Calculated properties

Q: What does r²SCAN give for Rb8Sr6Lu6SnTe7O42 in R-3, no. 148?
A: The net spin moment is 0.00 μ_B/atom.

Q: What does r2SCAN+rVV10 give for La2Ni2Se5 in Cmc21?
A: The maximum local moment m_max is 1.32 μ_B, the magnetization is 0.00 T and the energy advantage of parallel spin alignment over the best alternative arrangement is -36 meV per magnetic atom.

Task: estimate the r²SCAN result for ScFe3Co2 in P6/mmm, no. 191.
Answer: shear elastic modulus 68 GPa and Young's modulus 178 GPa

Q: What does r2SCAN+U give for CaMn2F6 in C2/c, no. 15?
A: The mass density is 3.75 g/cm³ and the energy relative to competing phases is 5 meV atom⁻¹.

Q: What does r²SCAN give for SrY2ZnO5 in P21/c, no. 14?
A: The computed smallest direct gap is 3.65 eV.

Q: What does r2SCAN+rVV10 give for CsIn4Bi3 in P-3m1, no. 164?
A: The shear elastic modulus is 11 GPa and the Young's modulus is 28 GPa.

Task: estimate the r2SCAN+rVV10 result for Rb2CdOF2 in Immm, no. 71.
Answer: net spin moment 0.00 μ_B/atom

Task: estimate the r2SCAN+U result for ZnFeInO4 in P4122, no. 91.
Answer: V/N 11.7 A^3/atom

Task: estimate the r2SCAN+rVV10 result for CdAl2SnAs4 in I-42m, no. 121.
Answer: V/N 25.1 A^3/atom

Task: estimate the r2SCAN+rVV10 result for Pd3Hg5Te in P-4m2.
Answer: net spin moment 0.00 μ_B/atom

Q: What does the RPA on formation and cohesion (on r2SCAN's orbitals) give for LaMgGaTe4 in I222, no. 23?
A: The random-phase-approximation (RPA) formation energy is -1.02 eV/atom.

Q: What does r2SCAN+rVV10 give for GaMoTe2 in Cmmm, no. 65?
A: The net spin moment is 0.00 μ_B/atom.

Q: What does r²SCAN give for LiBe4H5(BH4)4 in P-4?
A: The computed bandgap energy is 5.68 eV.

Q: What does HSE give for Cu4ZnS3 in C2, no. 5?
A: The computed bandgap energy is 1.63 eV.

Q: What does r2SCAN+rVV10 give for TeS2 (tellurium disulfide) in P-3m1, no. 164 (no spin)?
A: The mass density is 4.32 g/cm³ and the cohesive energy is 2.80 eV/atom.

Task: estimate the r2SCAN+U result for Ni2FeF7 in P-1, no. 2.
Answer: V/N 11.6 A^3/atom

Q: What does r²SCAN give for La7B in R-3, no. 148?
A: The mass density is 5.88 g/cm³ and the cohesive energy is 4.16 eV/atom.

Task: estimate the r²SCAN result for BaHfTe2 in R-3.
Answer: V/N 36.8 A^3/atom

Q: What does r²SCAN give for MnTiN in P4/nmm, no. 129?
A: The E_form is -1.21 eV/atom.

Task: estimate the HSE result for Hg2SiSF6 in Fd-3m, no. 227.
Answer: computed smallest direct gap 3.94 eV and computed band-gap energy (incl. SOC) 3.93 eV

Q: What does r²SCAN give for Sc3MgSi in P4/nmm, no. 129 (remark: the magnetic order is undecided)?
A: The net spin moment is 0.07 μ_B/atom.

Task: estimate the HSE result for Ag2W2O7 (silver ditungstate) in Fd-3m, no. 227.
Answer: net spin moment 0.00 μ_B/atom

Task: estimate the r²SCAN result for Sr2ZnGeS5 in P21/c, no. 14.
Answer: computed bandgap energy 2.36 eV

Task: estimate the r²SCAN result for Ni18AlO38(0001) in P-3, no. 147 (no spin).
Answer: E_surf 0.04 J/m^2